Relaxed structures from a DFT study of Ta on Ge's site in Ge4Se3S (P-1)

They can include metastable forms and reference structures, such as a clean host or a free molecule. Learned potentials proposed many of the starting structures, and made any amorphous part.

A periodic cell (Ge31S8Se24Ta, charge +3), relaxed in r2SCAN+rVV10:
64
Lattice="-11.7588 0.0165 -0.0215 3.5389 -2.9523 -10.8487 -3.7098 -11.5476 0.0072" pbc="T T T"
Ta -11.497 -13.642 -9.852
Ge -6.022 -13.255 -9.716
Ge -7.068 -7.531 -9.688
Ge -3.48 -10.518 -9.517
Ge -1.107 -7.717 -9.529
Se -2.211 -13.989 -9.403
Se 0.089 -11.179 -9.365
Ge -9.136 -10.557 -9.39
Ge 1.367 -5.047 -9.38
Ge -4.611 -4.673 -9.401
Se -8.632 -13.683 -9.207
Se -6.012 -10.783 -9.208
Se -9.486 -8.039 -9.241
Se -3.594 -8.019 -9.22
Se -1.16 -5.189 -9.246
Se -7.175 -4.844 -9.244
S -2.892 -11.026 -7.165
Se -7.685 -2.172 -7.227
Se -1.722 -2.187 -7.216
Se -6.584 -7.812 -7.128
S -4.11 -5.062 -7.08
S -8.894 -10.799 -6.993
Se -0.647 -8.14 -7.042
S -10.022 -5.187 -7.021
Ge -2.89 -13.396 -6.899
Ge -12.293 -10.659 -6.843
Ge -1.704 -4.703 -6.783
Ge -6.505 -10.358 -6.688
Ge -9.907 -7.627 -6.701
Ge -4.068 -7.485 -6.737
Ge -7.659 -4.708 -6.661
Ge -8.903 -13.212 -6.579
Ge -8.932 -1.212 -4.259
Ge -10.252 -9.74 -4.095
Ge -7.925 -6.955 -4.082
Ge -2.063 -6.898 -4.052
Ge -5.427 -4 -4.123
Ge 0.431 -3.939 -4.128
Ge -3.115 -1.173 -4.105
Ge -4.379 -9.695 -4.025
Se -10.139 -12.289 -3.875
S -8.916 -3.61 -3.864
Se -4.284 -12.238 -3.768
Se -5.4 -6.541 -3.778
Se -11.309 -6.449 -3.77
S -3.041 -3.58 -3.779
S -7.886 -9.363 -3.686
S -2.01 -9.341 -3.629
Se -9.302 -0.781 -1.74
Se -8.368 -6.484 -1.599
Se -2.462 -6.424 -1.577
Se -5.937 -3.634 -1.633
Se -11.854 -3.456 -1.58
Se -3.491 -0.733 -1.614
Se -4.856 -9.376 -1.512
Se -10.878 -9.329 -1.538
Ge -8.463 -3.943 -1.453
Ge -13.301 -9.88 -1.396
Ge -2.644 -3.877 -1.383
Ge -0.005 -1.006 -1.363
Ge -7.391 -9.773 -1.31
Ge -10.88 -6.76 -1.274
Ge -5.992 -1.124 -1.332
Ge -4.947 -6.79 -1.243

A periodic cell (Ge31S8Se24Ta, charge +1), relaxed in r2SCAN+rVV10 with forces of up to 0.17 eV/Å left:
64
Lattice="-11.7588 0.0165 -0.0215 3.5389 -2.9523 -10.8487 -3.7098 -11.5476 0.0072" pbc="T T T"
Ta -11.68 -13.518 -10.085
Ge -7.09 -7.469 -9.718
Ge -5.973 -13.32 -9.645
Ge -9.25 -10.517 -9.457
Ge -1.095 -7.717 -9.488
Ge -4.612 -4.702 -9.483
Se -2.38 -13.954 -9.386
Se 0.048 -11.04 -9.353
Ge -3.438 -10.563 -9.449
Ge 1.308 -4.922 -9.431
Se -8.548 -13.727 -9.259
Se -9.496 -7.986 -9.252
Se -7.163 -4.827 -9.293
Se -5.968 -10.829 -9.217
Se -3.583 -8.05 -9.206
Se -1.211 -5.202 -9.22
Se -7.697 -2.132 -7.361
S -2.91 -11.01 -7.11
S -8.869 -10.821 -7.057
Se -6.587 -7.83 -7.145
S -10.009 -5.153 -7.061
S -4.131 -5.09 -7.115
Se -1.751 -2.2 -7.131
Se -0.637 -8.102 -7.007
Ge -2.886 -13.401 -6.886
Ge -12.284 -10.657 -6.839
Ge -1.741 -4.724 -6.764
Ge -8.919 -13.244 -6.706
Ge -6.498 -10.378 -6.73
Ge -9.888 -7.578 -6.725
Ge -4.088 -7.497 -6.742
Ge -7.648 -4.646 -6.727
Ge -8.869 -1.259 -4.309
Ge -10.204 -9.761 -4.074
Ge -7.886 -6.982 -4.084
Ge -11.304 -3.957 -4.135
Ge -5.417 -4.006 -4.109
Ge -3.091 -1.151 -4.104
Ge -4.333 -9.727 -3.967
Ge -2.041 -6.956 -4.039
Se -10.078 -12.313 -3.896
S -8.892 -3.672 -3.884
Se -11.284 -6.484 -3.764
S -3.032 -3.569 -3.777
Se -4.248 -12.239 -3.709
S -7.825 -9.393 -3.677
Se -5.372 -6.555 -3.74
S -1.994 -9.379 -3.568
Se -9.228 -0.84 -1.817
Se -8.339 -6.508 -1.605
Se -2.43 -6.413 -1.573
Se -5.945 -3.635 -1.62
Se -11.828 -3.445 -1.574
Se -3.496 -0.745 -1.609
Se -10.843 -9.377 -1.534
Ge -8.469 -3.969 -1.464
Se -4.838 -9.384 -1.406
Ge -2.605 -3.858 -1.377
Ge -13.323 -9.979 -1.289
Ge -7.408 -9.79 -1.278
Ge -10.848 -6.82 -1.252
Ge -6.008 -1.112 -1.341
Ge 0.098 -0.937 -1.282
Ge -4.901 -6.77 -1.181

A periodic cell (Ge31S8Se24Ta, charge +1, atomic moments summing to 1.3 μB), relaxed in r2SCAN+rVV10 with forces of up to 0.10 eV/Å left:
64
Lattice="-11.7588 0.0165 -0.0215 3.5389 -2.9523 -10.8487 -3.7098 -11.5476 0.0072" pbc="T T T"
Ta -11.827 -13.596 -10.061
Ge -7.098 -7.46 -9.73
Ge -5.827 -13.393 -9.519
Ge -9.266 -10.549 -9.493
Ge -1.115 -7.722 -9.491
Se -0.009 -11.056 -9.375
Ge -3.424 -10.583 -9.409
Ge 1.278 -4.911 -9.411
Ge -4.557 -4.723 -9.43
Se -2.51 -13.941 -9.328
Se -9.508 -8.015 -9.265
Se -7.151 -4.809 -9.294
Se -8.339 -13.756 -9.221
Se -5.941 -10.872 -9.2
Se -3.593 -8.069 -9.187
Se -1.238 -5.206 -9.203
Se -7.665 -2.136 -7.396
Se -6.598 -7.831 -7.162
S -2.888 -11.028 -7.071
S -8.879 -10.846 -7.103
S -10.016 -5.157 -7.06
S -4.132 -5.111 -7.063
Se -0.635 -8.113 -7.017
Se -1.695 -2.228 -7.022
Ge -12.267 -10.67 -6.847
Ge -7.647 -4.631 -6.75
Ge 0.866 -1.888 -6.816
Ge -8.89 -13.263 -6.746
Ge -6.513 -10.378 -6.745
Ge -9.891 -7.59 -6.736
Ge -4.099 -7.52 -6.721
Ge -1.727 -4.767 -6.73
Ge -8.932 -1.197 -4.269
Ge -10.21 -9.738 -4.103
Ge -7.884 -6.964 -4.111
Ge -2.042 -6.924 -4.063
Ge -5.44 -4.006 -4.114
Ge -11.317 -3.93 -4.15
Ge -3.143 -1.138 -4.111
Ge -4.345 -9.69 -3.963
Se -10.137 -12.293 -3.866
S -8.925 -3.607 -3.864
Se -11.283 -6.456 -3.777
S -3.062 -3.551 -3.775
Se -4.291 -12.224 -3.746
S -7.821 -9.37 -3.723
Se -5.375 -6.552 -3.737
S -1.981 -9.338 -3.613
Se -9.302 -0.764 -1.764
Se -10.773 -9.356 -1.583
Se -8.334 -6.477 -1.623
Se -2.44 -6.396 -1.587
Se -5.966 -3.619 -1.621
Se -11.867 -3.442 -1.583
Se -3.549 -0.713 -1.612
Ge -8.48 -3.949 -1.454
Se -4.861 -9.393 -1.413
Ge -2.654 -3.851 -1.379
Ge 0.003 -0.978 -1.358
Ge -13.253 -9.839 -1.321
Ge -7.447 -9.748 -1.313
Ge -10.826 -6.82 -1.275
Ge -6.047 -1.098 -1.327
Ge -4.908 -6.786 -1.167

A periodic cell (Ge31S8Se24Ta, charge -1, atomic moments summing to 1.3 μB), relaxed in r2SCAN+rVV10:
64
Lattice="-11.7588 0.0165 -0.0215 3.5389 -2.9523 -10.8487 -3.7098 -11.5476 0.0072" pbc="T T T"
Ta -0.259 -13.208 -10.304
Ge -5.784 -13.49 -9.49
Ge -9.316 -10.526 -9.538
Ge -6.904 -7.695 -9.534
Ge -1.061 -7.697 -9.511
Ge 1.332 -4.805 -9.51
Se -2.596 -13.844 -9.354
Se -0.075 -10.796 -9.358
Ge -3.411 -10.613 -9.395
Ge -4.437 -4.858 -9.393
Se -8.269 -13.873 -9.227
Se -5.924 -10.954 -9.182
Se -3.556 -8.086 -9.188
Se -9.409 -7.99 -9.234
Se -6.96 -5.197 -9.246
Se -1.179 -5.182 -9.181
Se -7.668 -2.168 -7.676
S -8.89 -10.91 -7.14
S -9.951 -5.106 -7.145
S -2.902 -10.999 -7.046
Se -6.513 -8.027 -7.011
Se -0.621 -8.047 -7.001
S -4.035 -5.192 -7.017
Se -1.652 -2.266 -6.978
Ge -7.585 -4.598 -6.856
Ge -8.964 -13.323 -6.846
Ge -12.263 -10.613 -6.837
Ge -9.867 -7.524 -6.751
Ge 0.915 -1.881 -6.822
Ge -6.508 -10.573 -6.717
Ge -3.992 -7.608 -6.693
Ge -1.636 -4.803 -6.69
Ge -8.982 -1.187 -4.166
Ge -10.302 -9.698 -4.079
Ge -7.915 -6.905 -4.141
Ge -5.434 -3.902 -4.12
Ge -3.084 -1.122 -4.055
Ge -4.391 -9.711 -4.024
Ge -2.031 -7.005 -4.03
Ge 0.392 -3.963 -4.024
Se -10.168 -12.27 -3.897
S -7.878 -9.33 -3.805
Se -11.271 -6.519 -3.82
Se -5.386 -6.46 -3.817
S -8.939 -3.61 -3.835
S -3.041 -3.536 -3.743
Se -4.27 -12.195 -3.614
S -2.071 -9.405 -3.511
Se -10.782 -9.391 -1.6
Se -8.342 -6.464 -1.645
Se -2.482 -6.426 -1.594
Se -5.975 -3.557 -1.631
Se -11.808 -3.531 -1.578
Se -9.268 -0.827 -1.647
Se -3.605 -0.624 -1.608
Se -5.063 -9.226 -1.537
Ge -8.496 -3.926 -1.452
Ge -7.664 -9.629 -1.411
Ge -2.528 -3.884 -1.361
Ge -6.095 -1.027 -1.37
Ge -10.849 -6.885 -1.314
Ge -5.006 -6.673 -1.293
Ge -13.551 -9.973 -1.185
Ge 0.049 -0.744 -1.147

A periodic cell (Ge31S8Se24Ta, charge -3), relaxed in r2SCAN+rVV10 with forces of up to 0.16 eV/Å left:
64
Lattice="-11.7588 0.0165 -0.0215 3.5389 -2.9523 -10.8487 -3.7098 -11.5476 0.0072" pbc="T T T"
Ge -7.197 -7.48 -9.913
Ge -6.006 -13.368 -9.595
Ge -1.178 -7.576 -9.576
Ge 1.855 -4.579 -9.583
Ge -3.477 -10.581 -9.486
Ta -7.949 -2.63 -9.513
Se -2.513 -13.741 -9.411
Ge -9.291 -10.708 -9.431
Se 0.017 -11.342 -9.296
Se -9.566 -8.118 -9.316
Se -1.321 -5.113 -9.27
Ge -4.374 -4.863 -9.349
Se -5.998 -10.872 -9.211
Se -3.653 -8.055 -9.198
Se -8.526 -13.854 -9.087
Se -6.955 -4.992 -8.959
S -2.96 -10.973 -7.127
Se -0.661 -8.108 -7.106
Se -6.602 -7.914 -7.13
S -9.93 -5.16 -7.124
Se -1.796 -2.212 -7.083
S -8.9 -10.87 -6.998
S -4.078 -5.135 -6.986
Ge -2.935 -13.387 -6.897
Ge -12.319 -10.658 -6.876
Se -7.691 -2.312 -6.918
Ge -9.917 -7.568 -6.825
Ge -1.657 -4.784 -6.823
Ge -6.529 -10.41 -6.656
Ge -4.108 -7.565 -6.684
Ge -7.664 -4.819 -6.443
Ge -8.905 -13.209 -6.295
Ge -7.867 -6.895 -4.283
Ge -12.792 -12.621 -4.18
Ge -4.272 -9.74 -4.217
Ge -2.995 -1.15 -4.208
Ge -10.252 -9.634 -4.118
Ge -2.031 -7.05 -4.149
Ge -5.367 -3.88 -4.13
Ge 0.363 -3.952 -3.958
Se -10.19 -12.224 -3.938
S -7.833 -9.342 -3.93
Se -5.368 -6.403 -3.908
Se -11.277 -6.491 -3.816
S -9.014 -3.53 -3.806
S -3.005 -3.531 -3.758
S -2.005 -9.363 -3.723
Se -4.241 -12.219 -3.584
Se -4.993 -9.207 -1.798
Se -10.633 -9.385 -1.659
Se -8.303 -6.407 -1.733
Se -2.495 -6.444 -1.66
Se -5.974 -3.532 -1.657
Se -9.151 -0.775 -1.67
Se -3.506 -0.614 -1.737
Ge -7.496 -9.6 -1.538
Se -11.865 -3.475 -1.458
Ge -4.996 -6.766 -1.383
Ge -8.498 -3.895 -1.447
Ge -5.974 -0.989 -1.403
Ge -10.765 -6.941 -1.34
Ge -2.617 -3.912 -1.306
Ge -11.474 -0.668 -1.002
Ge -13.622 -10.064 -0.611

A periodic cell (Ge31S8Se24Ta, charge -3, atomic moments summing to 1.2 μB), relaxed in r2SCAN+rVV10 with forces of up to 0.13 eV/Å left:
64
Lattice="-11.7588 0.0165 -0.0215 3.5389 -2.9523 -10.8487 -3.7098 -11.5476 0.0072" pbc="T T T"
Ta -0.365 -13.128 -10.325
Ge -5.758 -13.512 -9.468
Ge -9.306 -10.545 -9.524
Ge -6.877 -7.73 -9.523
Ge -1.047 -7.709 -9.531
Ge 1.341 -4.788 -9.544
Ge -3.393 -10.648 -9.449
Ge -4.43 -4.864 -9.4
Se -2.651 -13.844 -9.325
Se -0.059 -10.752 -9.326
Se -8.253 -13.88 -9.213
Se -5.904 -10.977 -9.185
Se -3.536 -8.101 -9.201
Se -9.38 -8.003 -9.228
Se -6.948 -5.235 -9.239
Se -1.174 -5.186 -9.193
Se -7.707 -2.145 -7.695
S -9.94 -5.116 -7.154
S -2.891 -11.016 -7.072
S -8.873 -10.92 -7.122
Se -6.501 -8.057 -6.996
Se -0.619 -8.036 -6.991
S -4.033 -5.2 -7.018
Ge -8.983 -13.333 -6.85
Ge -7.587 -4.579 -6.866
Se -1.667 -2.271 -6.94
Ge -12.275 -10.623 -6.802
Ge 0.914 -1.886 -6.771
Ge -6.478 -10.605 -6.689
Ge -3.973 -7.632 -6.695
Ge -9.866 -7.529 -6.732
Ge -1.636 -4.816 -6.689
Ge -7.917 -6.893 -4.16
Ge -9.014 -1.169 -4.159
Ge -10.31 -9.667 -4.072
Ge -2.037 -7.054 -4.059
Ge -5.416 -3.879 -4.129
Ge -3.042 -1.099 -4.069
Ge -4.383 -9.73 -4.05
Ge 0.386 -3.987 -4.037
Se -10.187 -12.254 -3.918
S -8.947 -3.609 -3.859
S -7.877 -9.302 -3.83
Se -11.266 -6.563 -3.848
Se -5.386 -6.438 -3.847
S -3.025 -3.534 -3.747
Se -4.262 -12.186 -3.617
S -2.09 -9.412 -3.533
Se -8.342 -6.442 -1.657
Se -10.711 -9.407 -1.599
Se -2.488 -6.452 -1.608
Se -11.783 -3.588 -1.613
Se -5.993 -3.527 -1.645
Se -9.239 -0.817 -1.629
Se -3.619 -0.601 -1.626
Se -5.123 -9.178 -1.515
Ge -8.519 -3.896 -1.47
Ge -7.741 -9.596 -1.39
Ge -2.488 -3.914 -1.37
Ge -6.109 -0.996 -1.395
Ge -10.849 -6.913 -1.327
Ge -5.019 -6.653 -1.317
Ge -13.639 -10.001 -1.065
Ge 0.12 -0.637 -1.007

A periodic cell (Ge31S8Se24Ta, charge -2, atomic moments summing to 0.6 μB), relaxed in r2SCAN+rVV10 with forces of up to 0.13 eV/Å left:
64
Lattice="-11.7588 0.0165 -0.0215 3.5389 -2.9523 -10.8487 -3.7098 -11.5476 0.0072" pbc="T T T"
Ta -0.331 -13.151 -10.326
Ge -5.76 -13.503 -9.477
Ge -9.297 -10.528 -9.541
Ge -6.884 -7.714 -9.518
Ge -1.053 -7.703 -9.509
Ge 1.333 -4.811 -9.522
Se -0.055 -10.758 -9.357
Ge -3.379 -10.634 -9.401
Ge -4.434 -4.857 -9.4
Se -2.627 -13.855 -9.346
Se -8.246 -13.876 -9.22
Se -5.898 -10.967 -9.184
Se -3.544 -8.102 -9.181
Se -9.389 -7.996 -9.228
Se -6.956 -5.222 -9.245
Se -1.18 -5.187 -9.177
Se -7.687 -2.151 -7.697
S -9.948 -5.114 -7.15
S -2.878 -11.012 -7.053
S -8.871 -10.918 -7.14
Se -6.506 -8.051 -6.996
Se -0.617 -8.05 -6.994
S -4.041 -5.189 -7.023
Se -1.646 -2.275 -6.956
Ge -8.969 -13.326 -6.859
Ge -7.586 -4.584 -6.872
Ge -12.248 -10.625 -6.828
Ge 0.929 -1.901 -6.801
Ge -6.479 -10.604 -6.711
Ge -3.987 -7.611 -6.685
Ge -9.865 -7.532 -6.742
Ge -1.64 -4.813 -6.683
Ge -8.993 -1.18 -4.187
Ge -10.316 -9.68 -4.064
Ge -7.922 -6.898 -4.139
Ge -5.431 -3.887 -4.122
Ge -3.057 -1.108 -4.065
Ge -4.394 -9.723 -4.036
Ge -2.037 -7.04 -4.042
Ge 0.387 -3.973 -4.029
Se -10.181 -12.261 -3.901
S -8.94 -3.613 -3.856
S -7.883 -9.315 -3.805
Se -11.269 -6.538 -3.847
Se -5.388 -6.446 -3.825
S -3.037 -3.531 -3.755
Se -4.274 -12.176 -3.601
S -2.093 -9.418 -3.508
Se -9.264 -0.823 -1.672
Se -10.785 -9.382 -1.606
Se -8.346 -6.448 -1.648
Se -2.486 -6.433 -1.609
Se -11.797 -3.563 -1.599
Se -5.98 -3.538 -1.636
Se -3.614 -0.608 -1.62
Se -5.104 -9.194 -1.509
Ge -8.505 -3.912 -1.473
Ge -7.689 -9.611 -1.402
Ge -2.504 -3.892 -1.379
Ge -6.098 -1.01 -1.378
Ge -10.865 -6.893 -1.331
Ge -5.017 -6.658 -1.304
Ge -13.659 -10.021 -1.115
Ge 0.105 -0.663 -1.035

A periodic cell (Ge31S8Se24Ta, atomic moments summing to 1.9 μB), relaxed in r2SCAN+rVV10 with forces of up to 0.20 eV/Å left:
64
Lattice="-11.7588 0.0165 -0.0215 3.5389 -2.9523 -10.8487 -3.7098 -11.5476 0.0072" pbc="T T T"
Ta -0.204 -13.259 -10.309
Ge -5.788 -13.486 -9.496
Ge -9.278 -10.518 -9.492
Ge -6.896 -7.72 -9.499
Ge -1.07 -7.695 -9.506
Ge 1.338 -4.846 -9.483
Se -2.57 -13.864 -9.374
Se -0.049 -10.82 -9.372
Ge -3.406 -10.613 -9.402
Ge -4.441 -4.857 -9.395
Se -8.27 -13.868 -9.233
Se -5.921 -10.956 -9.187
Se -3.562 -8.086 -9.19
Se -9.412 -8.001 -9.217
Se -6.963 -5.216 -9.237
Se -1.172 -5.18 -9.199
Se -7.648 -2.18 -7.678
S -2.894 -11.015 -7.054
S -8.888 -10.92 -7.123
S -9.95 -5.113 -7.135
Se -0.616 -8.065 -7.012
Se -6.505 -8.02 -6.99
S -4.033 -5.187 -7.023
Se -1.631 -2.271 -6.999
Ge -12.26 -10.632 -6.852
Ge -8.942 -13.339 -6.84
Ge -7.575 -4.612 -6.847
Ge 0.934 -1.893 -6.84
Ge -6.494 -10.574 -6.727
Ge -3.978 -7.607 -6.695
Ge -9.875 -7.535 -6.738
Ge -1.631 -4.804 -6.707
Ge -8.962 -1.178 -4.215
Ge -10.313 -9.719 -4.077
Ge -7.949 -6.917 -4.112
Ge -2.059 -6.93 -4.051
Ge -5.423 -3.949 -4.14
Ge 0.418 -3.903 -4.064
Ge -3.099 -1.129 -4.105
Ge -4.36 -9.719 -4.045
Se -10.164 -12.27 -3.863
Se -5.413 -6.502 -3.793
Se -11.306 -6.443 -3.797
S -8.93 -3.586 -3.826
S -3.03 -3.541 -3.761
Se -4.274 -12.22 -3.669
S -7.92 -9.332 -3.733
S -2.035 -9.352 -3.566
Se -9.289 -0.775 -1.707
Se -10.867 -9.33 -1.56
Se -8.369 -6.471 -1.612
Se -2.47 -6.393 -1.59
Se -5.97 -3.581 -1.643
Se -11.846 -3.476 -1.558
Se -3.552 -0.68 -1.623
Se -4.99 -9.267 -1.549
Ge -8.486 -3.935 -1.432
Ge -2.614 -3.851 -1.368
Ge -13.357 -9.88 -1.273
Ge -7.541 -9.706 -1.35
Ge -10.888 -6.793 -1.287
Ge -4.985 -6.688 -1.266
Ge -6.05 -1.061 -1.338
Ge 0.019 -0.951 -1.225

A periodic cell (Ge31S8Se24Ta, charge +2, atomic moments summing to 0.7 μB), relaxed in r2SCAN+rVV10 with forces of up to 0.12 eV/Å left:
64
Lattice="-11.7588 0.0165 -0.0215 3.5389 -2.9523 -10.8487 -3.7098 -11.5476 0.0072" pbc="T T T"
Ta -11.594 -13.576 -9.997
Ge -6.011 -13.287 -9.671
Ge -7.069 -7.502 -9.684
Ge -3.449 -10.549 -9.466
Ge -1.098 -7.71 -9.506
Se -2.331 -13.968 -9.389
Se 0.065 -11.077 -9.35
Ge -9.202 -10.536 -9.427
Ge 1.336 -4.97 -9.413
Ge -4.61 -4.699 -9.45
Se -7.162 -4.852 -9.266
Se -8.599 -13.715 -9.239
Se -5.984 -10.803 -9.22
Se -9.487 -8.014 -9.248
Se -3.586 -8.037 -9.215
Se -1.187 -5.185 -9.239
Se -7.702 -2.155 -7.316
Se -1.745 -2.198 -7.178
S -2.908 -11.009 -7.123
Se -6.582 -7.828 -7.133
S -4.123 -5.077 -7.099
S -8.877 -10.814 -7.031
Se -0.639 -8.117 -7.028
S -10.014 -5.171 -7.049
Ge -2.889 -13.396 -6.894
Ge -12.289 -10.658 -6.844
Ge -1.727 -4.715 -6.778
Ge -8.923 -13.233 -6.658
Ge -6.495 -10.38 -6.719
Ge -9.895 -7.601 -6.72
Ge -4.072 -7.49 -6.744
Ge -7.654 -4.677 -6.699
Ge -8.902 -1.23 -4.291
Ge -10.208 -9.756 -4.095
Ge -7.903 -6.98 -4.082
Ge -2.053 -6.907 -4.057
Ge -5.425 -4.015 -4.124
Ge 0.444 -3.949 -4.137
Ge -3.112 -1.16 -4.114
Ge -4.364 -9.705 -3.966
Se -10.112 -12.307 -3.88
S -8.907 -3.632 -3.874
Se -4.27 -12.237 -3.753
Se -11.297 -6.458 -3.778
S -3.042 -3.573 -3.788
S -7.845 -9.383 -3.66
Se -5.385 -6.561 -3.749
S -2 -9.349 -3.621
Se -9.272 -0.801 -1.784
Se -8.361 -6.498 -1.604
Se -2.442 -6.411 -1.583
Se -5.94 -3.643 -1.629
Se -11.846 -3.457 -1.584
Se -3.496 -0.752 -1.615
Se -10.859 -9.342 -1.546
Ge -8.464 -3.963 -1.458
Ge -13.283 -9.909 -1.386
Se -4.82 -9.395 -1.412
Ge -2.636 -3.861 -1.388
Ge 0.038 -1.006 -1.356
Ge -7.382 -9.801 -1.26
Ge -10.873 -6.779 -1.272
Ge -5.998 -1.129 -1.326
Ge -4.915 -6.776 -1.195

A periodic cell (Ge31S8Se24Ta, charge +3), relaxed in r2SCAN+rVV10 with forces of up to 0.11 eV/Å left:
64
Lattice="-11.7588 0.0165 -0.0215 3.5389 -2.9523 -10.8487 -3.7098 -11.5476 0.0072" pbc="T T T"
Ge -11.848 -13.269 -9.626
Ge -6.948 -7.521 -9.569
Ge 1.438 -4.819 -9.47
Ge -5.934 -13.334 -9.406
Ge -9.456 -10.488 -9.448
Ge -0.989 -7.932 -9.44
Ge -4.56 -4.675 -9.363
Se -2.549 -13.818 -9.274
Se -9.448 -7.931 -9.293
Se -8.425 -13.697 -9.165
Ge -3.415 -10.628 -9.215
Se -1.081 -5.293 -9.214
Se -3.49 -8.124 -9.129
Se -7.057 -4.976 -9.137
Se -5.977 -10.85 -8.937
Se -0.183 -10.823 -8.869
S -9.986 -5.109 -7.088
Se -7.771 -1.956 -7.09
S -9.261 -10.726 -7.011
Se -6.528 -7.849 -7.014
S -4.072 -5.116 -7.032
Se -1.734 -2.262 -6.969
Se -0.45 -8.233 -6.858
S -2.678 -11.104 -6.796
Ge -9.739 -7.52 -6.781
Ge 0.817 -2.005 -6.753
Ge -8.977 -13.139 -6.669
Ge -4.01 -7.52 -6.673
Ge -1.72 -4.771 -6.705
Ge -7.686 -4.602 -6.607
Ge -6.64 -10.295 -6.464
Ta -12.024 -10.772 -6.106
Ge -4.181 -10.051 -4.599
Ge -1.815 -7.041 -4.422
Se -10.491 -12.008 -4.2
Ge -7.906 -6.799 -4.156
Ge 0.403 -3.986 -4.161
Ge -3.125 -1.268 -4.187
S -1.719 -9.591 -4.149
Ge -10.288 -9.478 -4.108
Ge -5.449 -3.912 -4.127
Ge -9.221 -1.154 -4.09
Se -4.266 -12.456 -3.858
S -7.949 -9.255 -3.908
Se -5.395 -6.449 -3.879
S -8.967 -3.494 -3.884
Se -11.151 -6.528 -3.839
S -3.051 -3.648 -3.844
Se -4.822 -9.441 -2.039
Se -2.414 -6.618 -1.826
Ge -13.297 -9.689 -1.671
Se -10.763 -9.365 -1.693
Se -11.847 -3.634 -1.676
Se -9.431 -0.685 -1.672
Se -3.528 -0.716 -1.683
Se -8.334 -6.4 -1.648
Se -5.963 -3.589 -1.615
Ge -7.298 -9.732 -1.523
Ge -2.598 -4.088 -1.479
Ge -4.885 -6.973 -1.446
Ge -8.481 -3.86 -1.445
Ge -10.826 -6.808 -1.307
Ge -0.217 -1.104 -1.313
Ge -5.78 -1.277 -0.588

A periodic cell (Ge31S8Se24Ta, charge +1, atomic moments summing to 1.3 μB), relaxed in r2SCAN+rVV10 with forces of up to 0.17 eV/Å left:
64
Lattice="-11.7588 0.0165 -0.0215 3.5389 -2.9523 -10.8487 -3.7098 -11.5476 0.0072" pbc="T T T"
Ge -5.893 -13.451 -9.507
Ge -11.83 -13.207 -9.51
Ge -6.989 -7.474 -9.521
Ge -3.362 -10.651 -9.363
Ge -9.39 -10.477 -9.414
Ge -1.02 -7.796 -9.436
Ge 1.364 -4.811 -9.406
Ge -4.613 -4.737 -9.403
Se -2.541 -13.797 -9.234
Se -8.419 -13.749 -9.234
Se -5.9 -10.924 -9.219
Se -3.517 -8.121 -9.208
Se -9.464 -7.937 -9.21
Se -1.14 -5.237 -9.163
Se -7.112 -4.958 -9.05
Se -0.13 -10.751 -8.823
S -8.788 -10.847 -7.072
S -4.103 -5.159 -7.066
Se -11.429 -13.37 -6.959
Se -6.506 -7.945 -7.042
S -10.036 -5.086 -7.022
Se -1.804 -2.277 -7.018
S -3.01 -11.056 -6.92
Se -0.585 -8.099 -6.855
Ge -4.012 -7.567 -6.751
Ge -8.813 -13.23 -6.742
Ge -6.415 -10.479 -6.74
Ge -9.832 -7.51 -6.681
Ge -1.745 -4.79 -6.712
Ge 0.719 -1.917 -6.739
Ge -7.745 -4.513 -6.493
Ta -12.468 -10.669 -6.186
Ge -1.892 -6.971 -4.469
Ge -4.378 -9.883 -4.343
Ge -10.226 -9.894 -4.223
Ge -7.921 -6.908 -4.217
Ge 0.391 -3.907 -4.176
Ge -3.129 -1.212 -4.165
Ge -12.558 -12.586 -4.081
S -1.889 -9.513 -4.12
Ge -5.461 -3.978 -4.119
Se -4.311 -12.373 -3.86
S -7.883 -9.344 -3.908
Se -11.206 -6.453 -3.912
Se -5.408 -6.525 -3.878
S -8.954 -3.416 -3.917
S -3.073 -3.611 -3.831
Se -10.087 -12.361 -3.709
Se -4.849 -9.414 -1.798
Se -10.792 -9.34 -1.81
Se -2.441 -6.557 -1.808
Ge -13.302 -9.643 -1.67
Se -8.368 -6.398 -1.716
Se -11.849 -3.592 -1.677
Se -9.44 -0.629 -1.714
Se -5.957 -3.643 -1.608
Se -3.497 -0.709 -1.639
Ge -7.372 -9.709 -1.508
Ge -2.607 -4.046 -1.467
Ge -8.489 -3.879 -1.474
Ge -4.917 -6.9 -1.412
Ge -10.867 -6.802 -1.415
Ge -0.219 -1.069 -1.356
Ge -5.963 -1.128 -1.184
